DFT results

Q: What does HSEsol give for Cu4AgAl5 (P4/mmm) (remark: doubtful: it relaxed to a cell whose proportions differ from the given one's by over 8%)?
A: The V/N is 14 Å^3/atom.

Q: What does r2SCAN give for Na2AlVO4 (P2/m) (remark: not the ground state)?
A: The V/N is 10 Å^3/atom.